Computed values

[r²SCAN] largely disordered PbTi–a-Al2O3 interface, interfacial oxygen 4.5 nm⁻² (remark: a learned potential made the glass; this method failed its lab check): effective work function of the metal on the dielectric = 4.015 eV
[r²SCAN] largely disordered PtZr–a-HfO2 interface, interfacial oxygen 4.5 nm⁻² (remark: a learned potential made the glass; this method failed its lab check): effective work function of the metal on the dielectric = 3.960 eV
[r²SCAN] crystalline HfNbC2–a-HfO2 interface, interfacial oxygen 7 nm⁻² (remark: a learned potential made the glass; this method failed its lab check): effective work function of the metal on the dielectric = 3.927 eV
[r²SCAN] Bi3Ta–a-ZrO2 interface (remark: a learned potential made the glass; this method failed a lab check: effective work function on HfO₂): effective work function of the metal on the dielectric = 4.163 eV
[r²SCAN] crystalline HfTaC2–a-HfSiO4 interface, interfacial oxygen 4.5 nm⁻² (remark: a learned potential made the glass; this method failed its lab check): effective work function of the metal on the dielectric = 4.045 eV
[r²SCAN] crystalline CdNb–a-Al2O3 interface (remark: a learned potential made the glass; this method failed its lab check): effective work function of the metal on the dielectric = 3.939 eV
[r²SCAN] largely disordered IrLa on amorphous HfSiO4 with 2 O/nm² between them (remark: a learned potential made the glass; this method failed its lab check): effective work function of the metal on the dielectric = 3.708 eV
[r²SCAN] Ru–a-HfO2 interface (remark: a learned potential made the glass; this method failed a lab check: effective work function on HfO₂): effective work function of the metal on the dielectric = 4.468 eV
[r²SCAN] crystalline Nb3Ni–a-HfSiO4 interface, interfacial oxygen 7 nm⁻² (remark: a learned potential made the glass; this method failed its lab check): effective work function of the metal on the dielectric = 4.146 eV
[r²SCAN] HfIr–a-ZrO2 interface (remark: a learned potential made the glass; this method failed a lab check: effective work function on HfO₂): effective work function of the metal on the dielectric = 3.827 eV
[r²SCAN] crystalline AlTc on amorphous Al2O3 with 4.5 O/nm² between them (remark: a learned potential made the glass; this method failed its lab check): effective work function of the metal on the dielectric = 4.818 eV
[r²SCAN] Lu on amorphous ZrO2 (remark: a learned potential made the glass; this method failed a lab check: effective work function on HfO₂): effective work function of the metal on the dielectric = 3.628 eV
[r²SCAN] crystalline ZrN–a-HfO2 interface, interfacial oxygen 4.5 nm⁻² (remark: a learned potential made the glass; this method failed its lab check): effective work function of the metal on the dielectric = 4.157 eV
[r²SCAN] crystalline W3TaN4–a-HfO2 interface, interfacial oxygen 7 nm⁻² (remark: a learned potential made the glass; this method failed its lab check): effective work function of the metal on the dielectric = 5.070 eV
[r²SCAN] crystalline PtRu–a-Al2O3 interface, interfacial oxygen 2 nm⁻² (remark: a learned potential made the glass; this method failed its lab check): effective work function of the metal on the dielectric = 5.398 eV
[r²SCAN] crystalline MoPd–a-HfO2 interface, interfacial oxygen 7 nm⁻² (remark: a learned potential made the glass; this method failed its lab check): effective work function of the metal on the dielectric = 5.415 eV
[r²SCAN] crystalline Ta3Ag on amorphous Al2O3 with 7 O/nm² between them (remark: a learned potential made the glass; this method failed its lab check): effective work function of the metal on the dielectric = 4.170 eV
[r²SCAN] crystalline ZrAlN2–a-HfSiO4 interface, interfacial oxygen 4.5 nm⁻² (remark: a learned potential made the glass; this method failed its lab check): effective work function of the metal on the dielectric = 3.918 eV
[r²SCAN] Sc3Pt–a-ZrO2 interface (remark: a learned potential made the glass; this method failed a lab check: effective work function on HfO₂): effective work function of the metal on the dielectric = 3.611 eV
[r²SCAN] largely disordered Zr3Pb–a-ZrO2 interface, interfacial oxygen 4.5 nm⁻² (remark: a learned potential made the glass; this method failed its lab check): effective work function of the metal on the dielectric = 3.491 eV
[r²SCAN] In3Zr–a-Al2O3 interface (remark: a learned potential made the glass; this method failed a lab check: effective work function on HfO₂): effective work function of the metal on the dielectric = 3.971 eV
[r²SCAN] crystalline CuNi–a-HfSiO4 interface, interfacial oxygen 2 nm⁻² (remark: a learned potential made the glass; this method failed its lab check): effective work function of the metal on the dielectric = 5.384 eV
[r²SCAN] CdSr on amorphous Al2O3 (remark: a learned potential made the glass; this method failed a lab check: effective work function on HfO₂): effective work function of the metal on the dielectric = 3.261 eV
[r²SCAN] crystalline HfTa–a-HfO2 interface, interfacial oxygen 7 nm⁻² (remark: a learned potential made the glass; this method failed its lab check): effective work function of the metal on the dielectric = 3.746 eV
[r²SCAN] crystalline MoZrN2–a-Al2O3 interface, interfacial oxygen 7 nm⁻² (remark: a learned potential made the glass; this method failed its lab check): effective work function of the metal on the dielectric = 5.321 eV
[r²SCAN] largely disordered AlPt–a-Al2O3 interface (remark: a learned potential made the glass; this method failed its lab check): effective work function of the metal on the dielectric = 4.342 eV
[r²SCAN] Mn on amorphous HfO2 (remark: a learned potential made the glass; this method failed a lab check: effective work function on HfO₂): effective work function of the metal on the dielectric = 4.040 eV
[r²SCAN] crystalline Mo3ZrN4–a-ZrO2 interface (remark: a learned potential made the glass; this method failed its lab check): effective work function of the metal on the dielectric = 3.598 eV
[r²SCAN] crystalline WZr on amorphous HfO2 (remark: a learned potential made the glass; this method failed its lab check): effective work function of the metal on the dielectric = 3.478 eV
[r²SCAN] crystalline Ta–a-ZrO2 interface, interfacial oxygen 2 nm⁻² (remark: a learned potential made the glass; this method failed its lab check): effective work function of the metal on the dielectric = 3.697 eV
[r²SCAN] Ir3Si on amorphous HfSiO4 (remark: a learned potential made the glass; this method failed a lab check: effective work function on HfO₂): effective work function of the metal on the dielectric = 4.915 eV
[r²SCAN] crystalline MoAlN2–a-Al2O3 interface, interfacial oxygen 2 nm⁻² (remark: a learned potential made the glass; this method failed its lab check): effective work function of the metal on the dielectric = 4.224 eV